{"compound": "Sr2Ge", "space_group": "Fm-3m", "method": "r2SCAN+rVV10", "heat of formation [eV/atom]": -0.64}